Computed values

Task: estimate the DFT-LDA result for InTiPt6 (P4/mmm) (remark: doubtful: it includes the strain energy of another functional's geometry).
Answer: formation energy -0.67 eV per atom

Task: estimate the r2SCAN meta-GGA result for cubic HfSiO4 (#216) (+2.4% uniaxial strain along [110], other dimensions held).
Answer: computed smallest direct gap 5.300 eV

Task: estimate the r2SCAN meta-GGA result for monoclinic TaV3Co4Ge4 (#6).
Answer: volume 12.9 Å³ per atom

Task: estimate the PBE0@PBE result for cubic LaAlO3.
Answer: computed band gap 5.84 eV
In the lab, LaAlO3 (perovskite) shows a band gap of 5.6 eV (d-state bandgap).

Q: What does PET-MAD-S 1.6 (machine-learned potential) give for Si3GeC4 (Cm) (Cm order with 38% unlike pairs)?
A: The formation energy is -0.16 eV per atom.

Task: estimate the HSE06 hybrid DFT result for C10H10Br2N2Pd (C2/m) (-1% biaxial strain in the (100) plane).
Answer: computed smallest direct gap 3.652 eV

Q: What does BLYP give for monoclinic Na2SnSeTe (#11) (remark: doubtful: it includes the strain energy of another functional's geometry)?
A: The formation energy is -0.81 eV per atom.

Task: estimate the DFT-LDA result for cubic Ta (#225).
Answer: density of states within about 0.2 eV of the Fermi level 1.201 states/eV per atom, mean Fermi velocity 5.887 10⁵ m/s and energy relative to the Pm-3n structure 230.6 meV/atom

Task: estimate the DFT (PBEsol) result for TiCr2 (Fd-3m) (+1.2% uniaxial strain along [111]) (remark: doubtful: the k-mesh, or the interpolation on it, may be too coarse).
Answer: density of states within about 0.2 eV of the Fermi level 0.550 states/eV per atom

Task: estimate the r2SCAN meta-GGA result for tetragonal ZnMoF6 (#123) (P4/mmm order with 67% unlike pairs).
Answer: volume 15.9 Å³ per atom

Q: What does vdW-DF-cx give for tetragonal ordered Hf0.75Zr0.25O2 (#121) (+2% biaxial strain in the (001) plane)?
A: The electron effective mass is 0.81 electron masses.

Q: What does r2SCAN meta-GGA give for monoclinic VCuTe2 (#11)?
A: The mean distance from the V site to its 9 nearest neighbours is 2.941 Å.

Q: What does SevenNet-l3i5 (machine-learned potential) give for monoclinic BaPbSc4O8 (#6)?
A: The bulk modulus is 43 GPa.

Task: estimate the DFT (PBEsol) result for CaIn2 (P63/mmc) (+1.5% biaxial strain in the (11-20) plane).
Answer: density of states within about 0.2 eV of the Fermi level 0.174 states/eV per atom, energy relative to the unstrained cell 2.988 meV/atom and mean in-plane stress, positive in tension 1.196 GPa

Q: What does SevenNet-0 (machine-learned potential) give for V2Au (C2/m) (+1% biaxial strain in the (100) plane)?
A: The energy relative to the unstrained cell is 1.265 meV/atom and the mean in-plane stress, positive in tension is 1.367 GPa.

Q: What does r2SCAN meta-GGA give for cubic CsPbCl3 (+3% uniaxial strain along [110], other dimensions held)?
A: The energy relative to the unstrained cell is 3.261 meV/atom and the uniaxial stress, positive in tension is 1.081 GPa.

Q: What does r2SCAN meta-GGA give for tetragonal AgMnSi (#129)?
A: The density is 7.012 g/cm³, the mean distance to the nearest neighbour is 2.445 Å, the lattice constant a is 3.830 Å, the lattice constant c is 6.164 Å and the mean distance from the Ag site to its 9 nearest neighbours is 2.822 Å.

Task: estimate the DFT (PBEsol) result for tetragonal Lu3O4Br (#123).
Answer: computed band gap 0.82 eV

Q: What does PBEsol+DMFT give for Co5CuAl4 (P4/mmm)?
A: The largest lasting moment of a d shell in the paramagnet is 0.369 μB, the largest instantaneous moment of a d shell is 1.422 μB and the mass enhancement of the quasiparticles is 1.595.

Q: What does DFT (PBEsol) give for monoclinic CdBe2S3 (#9) (on the lattice of MgBe2S3)?
A: The computed band gap is 2.83 eV.

Q: What does DFT (PBEsol) give for cubic FrKGaAgCl6 (#216)?
A: The electron effective mass is 0.25 electron masses.

Q: What does DFT (PBEsol) give for tetragonal Cr2Pt9Cu (#139) (I4/mmm order with 67% unlike pairs)?
A: The volume is 14.3 Å³ per atom.

Q: What does HSE03 give for orthorhombic TaFeIrNi (#47)?
A: The density of states within about 0.2 eV of the Fermi level is 0.326 states/eV per atom, the spin polarisation near the Fermi level is -35.30 % and the largest spin moment on one atom is 2.777 μB.

Q: What does r2SCAN meta-GGA give for monoclinic K2LaYO4 (#10)?
A: The hole mass (harmonic mean over directions) is 1.222 m_e and the median energy of the optical transitions is 9.419 eV.

Task: estimate the r2SCAN meta-GGA result for trigonal PdNi6Au3Sn2 (#164).
Answer: computed band gap 0.00 eV

Q: What does DFT-LDA give for rhombohedral SrPdBr6 (#148) (+1% uniaxial strain along [1-100])?
A: The volume is 27.7 Å³ per atom.

Task: estimate the PET-MAD-S 1.6 (machine-learned potential) result for rhombohedral HgZn3STe3 (#160) (remark: without LO-TO splitting).
Answer: highest zone-center phonon 295 cm⁻¹

Task: estimate the r2SCAN meta-GGA result for orthorhombic BaCeGe2 (#63) (remark: doubtful).
Answer: formation energy -0.75 eV per atom

Q: What does vdW-DF2 give for orthorhombic Hg3STe2 (#44)?
A: The volume is 37.0 Å³ per atom.

Task: estimate the r2SCAN+D3(BJ) result for triclinic C7H7N5O2S (#2).
Answer: computed band gap 3.94 eV

Q: What does GAM give for tetragonal Fe4Co3 (#139) (at 16 GPa)?
A: The density of states within about 0.2 eV of the Fermi level is 0.562 states/eV per atom, the spin polarisation near the Fermi level is -54.76 % and the largest spin moment on one atom is 2.821 μB.

Task: estimate the rMS-RPBEl result for tetragonal Ru2NiSnSi2 (#123).
Answer: volume 13.5 Å³ per atom